Compound  Symmetry  Functional  V/N [Å³/atom]
RhSiTe  Pbca  r2SCAN+rVV10  19